In3Mg2Br11 [#166] was studied in r²SCAN, where its heat of formation equals -1.1 eV/atom.
Within r²SCAN+rVV10, MgLu2Se4 [#12] is found to have a heat of formation of -1.9 eV/atom.
Cu3Si [#139] was studied in r²SCAN, where its heat of formation equals 0.0 eV/atom. Experiment gives Cu3Si (phase not stated) a formation enthalpy of -13.6 kJ/mol, or -0.0352 eV/atom.
La2SeCl2F2 [#166] was studied in r²SCAN+rVV10, where its heat of formation equals -3.4 eV/atom.
Within r²SCAN+D4, As2Te3 [#164] is found to have a heat of formation of 0.0 eV/atom. Experimentally, As2Te3 (monoclinic, C2/m) has a formation enthalpy of -37.7 kJ/mol, or -0.0781 eV/atom (298.15 K).
Within r²SCAN, SnCuHf [#194] is found to have a heat of formation of -0.3 eV/atom.
double perovskite BiNaCs2F6 was studied in r²SCAN, where its heat of formation equals -2.9 eV/atom.
CaOs2O6 [P-31m] was studied in r²SCAN, where its heat of formation equals -1.7 eV/atom.
Within r²SCAN, NaBa4CuO4(CO3)2 [I-42m] is found to have a heat of formation of -2.3 eV/atom.
Within GGA-PBE, Rh2YSi [#166] is found to have a heat of formation of -1.0 eV/atom.
Within r²SCAN, Ni2Mn [#62] is found to have a heat of formation of -0.2 eV/atom.
Within r²SCAN, Cd2PtEuGe [#107] is found to have a heat of formation of -0.6 eV/atom.
Within r²SCAN+D4, (SOCl2)2(Cl2) [C2/m] is found to have a heat of formation of -0.6 eV/atom.
Within LAK, AlMgKP2 [#12] is found to have a heat of formation of -0.8 eV/atom.
CrAlMgO4 spinel [#74] was studied in r²SCAN+U, where its heat of formation equals -2.9 eV/atom.
Within r²SCAN+U, Ni2BiLaO6 [#7] is found to have a heat of formation of -1.8 eV/atom.